formula  system  theory  result
second transition state of Zn-Se bond breaking during aqueous etching of ZnSe with H3PO4 (modeled by the Zn(OH)(H2O)2-SeH cluster)  3 further explicit waters, etchant at 1 mol/L, a path on which the metal first binds the new group; at this point: Zn-Se breaks  B3LYP-D4/C-PCM  Zn(central)–Se(leaving) bond length 3.440 Å; magnitude of the imaginary vibrational frequency 45 cm⁻¹
Zn(OH)(H2O)2-SeH dissolved in water  reactant, before attack at the bond written as a dash  B3LYP-D4/C-PCM  Zn(central)–Se(leaving) bond length 2.398 Å